DFT results

compound; system; method; remark; result
OH,H-co-terminated Si(100)-(2×1), one OH and one H per dimer, with same-side placement of every OH in the row; etch step (*Si)2(*SiH)Si(OH) + HF(g) → (*Si)2SiF(OH) + *SiH2 (HF breaking the Si-Si dimer bond), 1.18 nm² supercell; r2SCAN+rVV10; -; "zero-point correction to the activation barrier (from the adsorbed state) -0.17 eV; zero-point correction to the transition-state energy (relative to the separated reactants) -0.07 eV; zero-point correction to the adsorption energy before reaction 0.1 eV; zero-point correction to the reaction energy (from the separated reactants to the product) 0.03 eV"
2×1-reconstructed clean Si(001); "reaction Ga (second layer) + Si (top layer) → Ga (top layer) + Si (second layer) (direct exchange between the top two layers; the two bonded atoms swap places directly, with no adatom or vacancy to help), 2.36 nm² supercell"; r2SCAN+rVV10; "a bare dimer is flat rather than buckled in some state; its electronic state is in doubt"; zero-point correction to the activation barrier -0.04 eV
hydroxylated α-Al2O3(0001) surface (15.3 bridging OH nm⁻²); reaction O-H* + SiH2Cl2 → O-SiH2Cl* + HCl (first ligand exchange), 1.37 nm² supercell; r2SCAN+rVV10; -; "zero-point correction to the activation barrier (from the adsorbed state) -0.13 eV; zero-point correction to the transition-state energy (relative to the separated reactants) -0.11 eV; zero-point correction to the adsorption energy before reaction 0.02 eV; zero-point correction to the reaction energy (from the separated reactants to the separated products) -0.11 eV"
α-cristobalite SiO2(101) terminated by 4.9 non-geminal single silanol groups per nm²; "reaction O-SiH(NMe2)2* + H2O → O-SiH(NMe2)(OH)* + HNMe2 (co-reactant's ligand exchange; following O-H* + SiH(NMe2)3 → O-SiH(NMe2)2* + HNMe2; the grafted Si is bonded to one O of the surface), 1.63 nm² supercell"; r2SCAN+rVV10; -; "zero-point correction to the activation barrier (from the adsorbed state) -0.04 eV; zero-point correction to the transition-state energy (relative to the separated reactants) 0.09 eV; zero-point correction to the adsorption energy before reaction 0.13 eV"
β-Si3N4 (0001) surface with NH2 and NH densities of 6.0 and 6.0 nm⁻², respectively; reaction N-H* + SiCl4 → N-SiCl3* + HCl (first ligand exchange), 1.50 nm² supercell; r2SCAN+rVV10; -; "zero-point correction to the activation barrier (from the adsorbed state) -0.02 eV; zero-point correction to the transition-state energy (relative to the separated reactants) 0.03 eV; zero-point correction to the adsorption energy before reaction 0.05 eV; zero-point correction to the reaction energy (from the separated reactants to the separated products) -0.13 eV"
chlorinated monoclinic HfO2(-111) bearing 2.3 terminal Cl nm⁻² and 6.9 bridging Cl nm⁻²; etch step *HfCl3 + HF(g) → *HfCl3-F + H (on 1 O) (HF splitting its H-F bond), 1.31 nm² supercell; r2SCAN+rVV10; includes the strain of a crowded layer; "zero-point correction to the activation barrier (from the adsorbed state) -0.06 eV; zero-point correction to the transition-state energy (relative to the separated reactants) 0.00 eV; zero-point correction to the adsorption energy before reaction 0.06 eV; zero-point correction to the reaction energy (from the separated reactants to the product) 0.10 eV"
InP(001) 2×2 surface under H coverage; "reaction SiH4(g) + H* → SiH3* + H2(g) (exchange with a surface group; the molecule's H atom bonds to the surface group's H atom, and the rest of the molecule stays on the surface) at a surface P atom, one H per dimer, 1.39 nm² cell"; r2SCAN+rVV10; -; "zero-point correction to the activation barrier (from the adsorbed state) -0.08 eV; zero-point correction to the transition-state energy (relative to the separated reactants) -0.04 eV; zero-point correction to the adsorption energy before reaction 0.04 eV; zero-point correction to the reaction energy (from the separated reactants to the separated products) -0.11 eV"
OH/H-terminated GaN(10-10) (one OH per surface Ga, one H per surface N); etch step *Ga + *NH + HCl(g) + H2O(g) → *Ga-Cl + *NH-H + H2O(g) (HCl splitting its H-Cl bond over Ga and NH, with H2O as the proton's relay), cell area 0.99 nm²; r2SCAN+rVV10; -; "zero-point correction to the activation barrier (from the adsorbed state) 0.01 eV; zero-point correction to the transition-state energy (relative to the separated reactants) 0.17 eV; zero-point correction to the co-adsorption energy of both molecules before reaction 0.15 eV; zero-point correction to the reaction energy (from the separated reactants to the separated products) 0.14 eV"
clean Si(001)-(2×1) with one Sn atom in the nearest equivalent top-layer site not bonded to the reaction site; reaction SiH4(g) → SiH3* + H* (dissociative adsorption) at the two atoms of one dimer (bare Si and bare Si), 2.36 nm² supercell; r2SCAN+rVV10; -; "zero-point correction to the activation barrier (from the adsorbed state) -0.02 eV; zero-point correction to the transition-state energy (relative to the separated reactants) 0.02 eV; zero-point correction to the adsorption energy before reaction 0.04 eV; zero-point correction to the reaction energy (from the separated reactants to the product) 0.06 eV"
adsorbate-free InAs(110); reaction SiMe3(NMe2) → SiMe3* + NMe2* (dissociative adsorption), 1.57 nm² supercell; r2SCAN+rVV10; -; "zero-point correction to the activation barrier (from the adsorbed state) -0.03 eV; zero-point correction to the transition-state energy (relative to the separated reactants) -0.03 eV; zero-point correction to the adsorption energy before reaction 0.00 eV; zero-point correction to the reaction energy (from the separated reactants to the product) -0.02 eV"
hydroxylated β-Ga2O3(010), with 5.8 terminal OH and 5.8 bridging OH per nm²; "reaction O-GaMe2* + N2O → O-GaMe(OMe)* + N2 (oxidant's insertion; following O-H* + GaMe3 → O-GaMe2* + CH4; the grafted Ga is bonded to one O and one OH of the surface), 1.37 nm² cell"; r2SCAN+rVV10; -; "zero-point correction to the activation barrier (from the adsorbed state) -0.10 eV; zero-point correction to the transition-state energy (relative to the separated reactants) -0.08 eV; zero-point correction to the adsorption energy before reaction 0.03 eV; zero-point correction to the reaction energy (from the separated reactants to the separated products) 0.00 eV"
AlN(10-10) surface terminated by one NH2 per top-layer Al and one H per top-layer N; "reaction N-AlMe2* + N2H4 → N-AlMe(NHNH2)* + CH4 (co-reactant's ligand exchange; following N-H* + AlMe3 → N-AlMe2* + CH4; the grafted Al is bonded to one N and one NH2 of the surface), 0.93 nm² supercell"; r2SCAN+rVV10; the saddle covers only part of the step; "zero-point correction to the activation barrier (from the adsorbed state) -0.13 eV; zero-point correction to the transition-state energy (relative to the separated reactants) -0.09 eV"